Simulation summary

| crystal | symmetry | system | observed | theory | remark | result |
|---|---|---|---|---|---|---|
| cubic RhPtAgAl | F$\bar{4}$3m, No. 216 | - | - | LDA (VWN) | - | average DOS within approximately ±0.2 eV of the Fermi level 0.664 states/eV per atom; avg. Fermi velocity v$_{F}$ 4.026 10⁵ m/s |
| hexagonal HfTaAl | P6$_{3}$/mmc, No. 194 | - | - | LDA | - | average DOS within approximately ±0.2 eV of the Fermi level 0.376 states/eV per atom |
| TaVSi2As2 | P4mm | +1.2% biaxial strain in the (110) plane | - | HSE06 | - | average DOS within approximately ±0.2 eV of the Fermi level 0.168 states/eV per atom; strain energy per atom 5.592 meV per atom; mean in-plane normal stress in the tension-positive convention 4.885 GPa |
| rhombohedral PtCo$_{2}$Ni$_{2}$Al$_{5}$ | R3m, No. 160 | - | - | r2SCAN | - | average DOS within approximately ±0.2 eV of the Fermi level 0.260 states/eV per atom |
| tetragonal V$_{6}$MoFe | P4/mmm, No. 123 | - | - | LAK | - | average DOS within approximately ±0.2 eV of the Fermi level 1.005 states/eV per atom |
| Ir2Co5 | R-3m | - | - | r2SCAN | - | average DOS within approximately ±0.2 eV of the Fermi level 0.960 states/eV per atom; spin polarization near the Fermi level -61.98 %; max. atomic spin moment m$_{s}$ 1.974 Bohr magnetons |
| rhombohedral Co$_{3}$Zn$_{4}$ | R$\bar{3}$m, No. 166 | in the Ir$_{3}$Zn$_{4}$ lattice | - | LDA | doubtful: a control may not isolate what it is meant to, or may not be quite as described | average DOS within approximately ±0.2 eV of the Fermi level 1.474 states/eV per atom; spin polarization near the Fermi level -62.74 %; max. atomic spin moment m$_{s}$ 1.150 Bohr magnetons |
| tetragonal NbNi$_{6}$Si | P4/mmm, No. 123 | - | - | vdW-DF-cx | - | average DOS within approximately ±0.2 eV of the Fermi level 0.595 states/eV per atom |
| MoPd4 | I4/m | +1% biaxial strain in the (001) plane | - | PBEsol | - | average DOS within approximately ±0.2 eV of the Fermi level 0.807 states/eV per atom; strain energy per atom 2.230 meV per atom; mean in-plane normal stress in the tension-positive convention 2.510 GPa |
| tetragonal Ba$_{2}$AgCd$_{4}$Al$_{3}$ | P$\bar{4}$m2, No. 115 | - | - | r2SCAN | - | average DOS within approximately ±0.2 eV of the Fermi level 0.445 states/eV per atom |
| PtS2F2 | C2/m | at 3 GPa | - | optB88-vdW | - | average DOS within approximately ±0.2 eV of the Fermi level 0.466 states/eV per atom |
| cubic perovskite strontium ferrate(IV) | Pm$\bar{3}$m, No. 221 | +2% (111) biaxial strain | unstrained SrFeO3 (perovskite, Pm-3m): ordered moment 2.7 μB (for Fe, 77 K, helical spin structure) | optB88-vdW | - | average DOS within approximately ±0.2 eV of the Fermi level 0.231 states/eV per atom; spin polarization near the Fermi level -26.99 %; max. atomic spin moment m$_{s}$ 2.879 Bohr magnetons |
| orthorhombic ordered Hf$_{0.5}$Ti$_{0.5}$TaSi$_{2}$ | Pmmm, No. 47 | in the HfTiV$_{2}$Si$_{4}$ lattice | - | HSE06 | - | average DOS within approximately ±0.2 eV of the Fermi level 0.337 states/eV per atom |
| cubic CoIrCuZn | F$\bar{4}$3m, No. 216 | - | - | v2-sregTM | doubtful: the run may have ended in a false, metastable or unconverged electronic or spin state | average DOS within approximately ±0.2 eV of the Fermi level 0.758 states/eV per atom; avg. Fermi velocity v$_{F}$ 2.915 10⁵ m/s; spin polarization near the Fermi level -58.64 %; max. atomic spin moment m$_{s}$ 1.903 Bohr magnetons |
| tetragonal LuNb$_{2}$Al$_{4}$ | I4/mmm, No. 139 | - | - | LDA | - | average DOS within approximately ±0.2 eV of the Fermi level 0.503 states/eV per atom |
| tetragonal Al$_{2}$GaP$_{2}$As | I4mm, No. 107 | - | - | r2SCAN | - | average DOS within approximately ±0.2 eV of the Fermi level 0.390 states/eV per atom |
| cubic Eu$_{2}$AuGe | Fm$\bar{3}$m, No. 225 | shear strain of +2.25% between the [001] and [110] directions | - | PBEsol | - | average DOS within approximately ±0.2 eV of the Fermi level 3.241 states/eV per atom; avg. Fermi velocity v$_{F}$ 0.794 10⁵ m/s; spin polarization near the Fermi level 87.73 %; max. atomic spin moment m$_{s}$ 6.471 Bohr magnetons; strain energy per atom 1.269 meV per atom; τ 0.757 GPa |
| LaPtSn2Si | I4mm | on the lattice of LaPtGe2Si | - | PBEsol | - | average DOS within approximately ±0.2 eV of the Fermi level 0.280 states/eV per atom |
| trigonal dimolybdenum boride | P$\bar{3}$1m, No. 162 | - | - | PBEsol | - | average DOS within approximately ±0.2 eV of the Fermi level 0.528 states/eV per atom |
| tetragonal Ti$_{3}$Pd$_{5}$ | P4/mmm, No. 123 | uniaxial [100] strain of +1.2% | - | SOGGA | - | average DOS within approximately ±0.2 eV of the Fermi level 0.663 states/eV per atom; strain energy per atom 0.302 meV per atom; longitudinal stress in uniaxial tension (+) or compression (−) 0.465 GPa |
| β-ZrSi | Cmcm | -3% uniaxial strain along [001] | - | r2SCAN+D3(BJ) | - | average DOS within approximately ±0.2 eV of the Fermi level 0.239 states/eV per atom; avg. Fermi velocity v$_{F}$ 5.399 10⁵ m/s; strain energy per atom 10.72 meV per atom; longitudinal stress in uniaxial tension (+) or compression (−) -6.711 GPa |
| tetragonal Co$_{4}$ZnAl$_{3}$ | P4/mmm, No. 123 | in the Co$_{4}$ZnGa$_{3}$ lattice | - | LDA | - | average DOS within approximately ±0.2 eV of the Fermi level 0.340 states/eV per atom |
| cubic NiRhAl$_{2}$ | Fm$\bar{3}$m, No. 225 | - | - | PBEsol | - | average DOS within approximately ±0.2 eV of the Fermi level 0.599 states/eV per atom; avg. Fermi velocity v$_{F}$ 4.942 10⁵ m/s |
| monoclinic CaLaY$_{2}$Te$_{4}$ | P2/m, No. 10 | +1.6% strain along the [001] axis, no transverse cell relaxation | - | PBEsol | - | average DOS within approximately ±0.2 eV of the Fermi level 0.534 states/eV per atom; strain energy per atom 2.202 meV per atom; longitudinal stress in uniaxial tension (+) or compression (−) 1.436 GPa |